compound	symmetry	case	experimental value	method	remark	result
Li₂MgMn₃O₈	R3̄m	-	-	WC	-	calculated widest gap near the Fermi level 0.795 eV; calculated gap between filled and empty levels 0.795 eV
W₂Mo₂S₅Se₃	P3m1	neutral H interstitial (Hᵢ), 36 atoms per supercell	-	r2SCAN+D3(BJ)	-	calculated widest gap near the Fermi level 0.407 eV; calculated gap between filled and empty levels 0.000 eV
Mg₂ZnO₃	P2/m	Au-for-Zn substitution (AuZn), substitution level 1/8	-	PBE+D3(BJ)	-	calculated widest gap near the Fermi level 0.850 eV; calculated gap between filled and empty levels 0.215 eV
NaAlI₄	Pnma	-	-	SCAN	-	calculated widest gap near the Fermi level 4.066 eV; calculated gap between filled and empty levels 4.066 eV
CdHgSTe	R3m	neutral S vacancy (VS), 28 atoms per supercell	-	PBE0	-	calculated widest gap near the Fermi level 1.977 eV; calculated gap between filled and empty levels 1.977 eV
hexagonal GaN	-	neutral N vacancy (VN), +2% biaxial strain in the (0001) plane, 36-atom supercell	undoped GaN (2H, P63mc): band gap 3.39 eV (direct)	r2SCAN+D3(BJ)	doubtful: the moment doesn't fit the electron count, so bands are partly filled on this k-mesh	calculated widest gap near the Fermi level 2.221 eV; calculated gap between filled and empty levels 0.000 eV
Sc₂InAlN₄	Cm	Hf-for-Sc substitution (HfSc) (site 1 of 2), with 12.5% hafnium	-	r2SCAN	-	calculated widest gap near the Fermi level 1.647 eV; calculated gap between filled and empty levels 0.000 eV
In2BSbAs2	Cm	neutral Sb-on-B antisite, 30-atom cell	-	HSEsol	-	calculated widest gap near the Fermi level 0.820 eV; calculated gap between filled and empty levels 0.820 eV
NaMnAs	P4/nmm	-	-	PBEsol	-	calculated widest gap near the Fermi level 0.225 eV; calculated gap between filled and empty levels 0.225 eV
ordered BaSe₀.₇₅S₁.₂₅	P1	-	-	LDA	-	calculated widest gap near the Fermi level 0.951 eV; calculated gap between filled and empty levels 0.951 eV
RbThCuS₃	Cmcm	neutral H interstitial (Hᵢ), 36 atoms per supercell	-	HSE03	doubtful	calculated widest gap near the Fermi level 1.370 eV
GaAl₃As₃Sb	R3m	neutral Ga vacancy (VGa), 32 atoms per supercell	-	r2SCAN	-	calculated widest gap near the Fermi level 0.841 eV; calculated gap between filled and empty levels 0.000 eV